DFT results

crystal	symmetry	case	theory	remark	result
Co2Ni2AgAl5 intermetallic	P2/m	under an applied pressure of 4 GPa	PBEsol	-	density of states within about 0.2 eV of the Fermi energy 0.502 states/eV per atom
HfSnSi2O8	I-4m2	-	SevenNet-l3i5+D3(BJ) (machine-learned potential)	without LO-TO splitting	highest-frequency Γ mode without LO–TO splitting 989 1/cm
C4H12Pb	Pnma	-	r2SCAN+D3(BJ)	doubtful	hole effective mass (harmonic mean over directions) 4.536 mₑ
mercury beryllium telluride (Hg2BeTe3)	I4/mmm	-	HSE06	-	density of states within about 0.2 eV of the Fermi energy 0.401 states/eV per atom